DFT results

tetragonal ZrMnPd6 in P4/mmm / DFT (r2SCAN) / heat of formation -0.63 eV per atom
trigonal InAl5As4P2 in P3m1 / DD-r2SCANH / computed Eg 2.37 eV
tetragonal CrGaBr2F in P4/mmm, spins antiparallel between neighbouring (100) planes / DFT-PBEsol / average DOS within approximately ±0.4 eV of the Fermi level 0.264 states/eV per atom / largest local magnetic moment (spin contribution) 3.540 μB / energy referenced to the state obtained from a ferromagnetic (FM) initial guess 101.7 meV per Cr atom
cubic CrAl12 in Im-3 / PBEsol+DMFT / maximum PM-phase persistent d-shell moment 0.334 μB / largest unscreened (instantaneous) d-shell local moment 1.983 μB / m*/m_band 1.087
rhombohedral holmium oxyfluoride / DD-RSH-CAM / largest local magnetic moment (spin contribution) 3.957 μB
monoclinic Mg4Zn3CdSe8 in C2 / r2SCAN0 / computed minimum vertical band gap 3.849 eV
triclinic C6H22Br4N2Sn in P-1, 3 GPa / rVV10 / harmonic mean of the directional hole effective masses 1.817 m0
Y2GeC in P63/mmc / MS0 / mean atomic volume 20.8 Å^3/atom
tetragonal Gd3S2F4 in I4/mmm, [001] axis strained uniaxially by +3% / DFT-PBEsol / unit-cell edge length a 3.840 angstrom / length of lattice vector c 19.92 angstrom / calculated density 6.918 g/cm³ / mean NN distance 2.521 angstrom / shortest Gd–neighbor distance in the first coordination shell 2.339 angstrom / maximum distance from Gd to its first-shell neighbors 2.826 angstrom
hexagonal Ba6InBiSb in P-6 / SevenNet-0 (machine-learned potential) / stiffness matrix element C44 9.67 GPa / ν_VRH 0.339 / longitudinal sound speed in the polycrystalline material 2.372 km/s / vt (polycrystal) 1.170 km/s / ΘD (elastic) 109.9 K
tetragonal Ga4AlP5 in I-4m2, 4.5 GPa / DD-r2SCANH / computed minimum vertical band gap 2.274 eV / median photon energy of the optical transitions 5.654 eV
orthorhombic BaSr2Ag4 in Immm / PET-OMat-S (machine-learned potential) / heat of formation -0.31 eV per atom
CsBiH in C2/m / TASK / harmonic mean of the directional hole effective masses 0.635 m0
rhombohedral CrNiF6 in R-3 / LDA+U / largest local magnetic moment (spin contribution) 1.916 μB
trigonal ZrMoSi2C4 in P3m1 / MS-PBEl / average DOS within approximately ±0.4 eV of the Fermi level 0.307 states/eV per atom
CdMg3S4 in I-42m / hybrid DFT (HSE06) / computed minimum vertical band gap 3.827 eV